DFT results

crystal	symmetry	method	result
K2NaLaSb2	P-4m2, tetragonal	HSE06	theoretical smallest direct band-gap energy Eg,dir 1.89 eV
Mg2C3 (magnesium sesquicarbide)	Pnnm, orthorhombic	HSE06	theoretical smallest direct band-gap energy Eg,dir 3.52 eV
K2NiBr2Cl2	I4/mmm, tetragonal	r²SCAN+rVV10	theoretical smallest direct band-gap energy Eg,dir 2.25 eV
LiMnTiI6	P312	r²SCAN+U+rVV10	theoretical smallest direct band-gap energy Eg,dir 0.96 eV
NaCrF4	P-42_1m, tetragonal	HSE06	theoretical smallest direct band-gap energy Eg,dir 5.47 eV
AsS2BrF6	P1, triclinic	HSE06	theoretical smallest direct band-gap energy Eg,dir 2.40 eV
NaZrO(PO4)	C2/c, monoclinic	r²SCAN+rVV10	theoretical smallest direct band-gap energy Eg,dir 4.67 eV
Ca2TiGeO6	R3, rhombohedral	HSE06	theoretical smallest direct band-gap energy Eg,dir 5.05 eV; density ρ 4.17 g cm⁻³; energy relative to competing phases 88 meV atom⁻¹